Simulation summary

crystal; symmetry; system; functional; remark; result
Mo(110), with half a layer of O in threefold hollows (2×1); -; "surface Mo atom (bonded to O and 10 Mo, and to Cl of the adsorbate; 1.1 Å below the adsorbate-free surface's top heavy atom) beside intact adsorbed AlMe2Cl, coverage 0.89 per nm²"; r2SCAN on r2SCAN+rVV10 geometries; at best metastable, as a reacted form is lower; "Bader effective charge of molybdenum in the ground state 0.51 e; Bader charge on Mo in the core-hole state, including the charge of the hole 0.07 e"
single Mo atom on freestanding graphene with a double vacancy; -; where it lands; r2SCAN+rVV10; -; "Mo Bader charge 1.38 e; μ_Mo (Hirshfeld) 1.71 μ_B; total magnetization 2 μ_B; distance of closest approach between Mo and C atoms 2.08 Å"
2H-MoS2; P63/mmc; O on S's site, 2H polytype, at the measured lattice, charge 0, atom: Mo with 1 O at 2.07 Å and 5 S at 2.39 to 2.41 Å, 2.1 Å from the defect; r2SCAN; -; "ground-state partial charge on molybdenum from Bader analysis 1.39 e; change in Mo Bader charge relative to the perfect crystal 0.13 e"
an extra Mo atom in phosphosilicate glass with one P to eight Si; -; charge +1, mean over cells' lowest sites; r2SCAN; the glass is a bond-switching model; "Mo Bader charge 1.64 e; total magnetization 3 μ_B"
nickel monoaluminide (NiAl); Pm-3m; vacancy-mediated molybdenum diffusion, on Ni's site, paired with a vacancy of Ni; r2SCAN; -; "Q_Bader(Mo), lowest-energy state -2.80 e; local magnetic moment on Mo in the most stable configuration 0.0 μ_B; relaxation volume Ω_rel of the lowest-energy state 5.1 Å³; shortest Mo-Al distance in the lowest-energy state 2.54 Å; shortest Mo-Ni distance in the lowest-energy state 2.89 Å"
interstitial Mo in amorphous Ta36Si14N50; -; relaxed from the largest voids, mean over sites; r2SCAN; a learned potential made the glass; "Bader charge of Mo at the saddle point of the lowest-barrier hop 0.90 e; volume assigned to molybdenum by Bader partitioning at the transition state of the lowest-activation-energy hop 15.3 Å³; μ(Mo) at the saddle point, lowest-barrier hop 0.5 μ_B; distance from Mo to its nearest atom at the easiest hop's saddle 1.99 Å"